{"compound": "Ga5O6N", "space_group": "P63mc", "system": "interstitial H", "method": "the study of a defect in HSE06 (with r2SCAN+rVV10's lattice and size correction)", "formation energy of interstitial H⁺ at the valence-band top, from H2 gas, by HSE06 [eV]": -2.48}
{"compound": "MoBaO₂F₄", "space_group": "No. 1", "method": "r2SCAN", "magnetic moment [μB/atom]": 0.00}